DFT results

crystal  space group  functional  remark  energy of mixing from PtAg3 and PtAu3 in the Pm-3m structure [meV/atom]
Ag2AuPt  P4/mmm  DFT (PBEsol)  doubtful: the cell and its end members may not have kept one structure  -34.77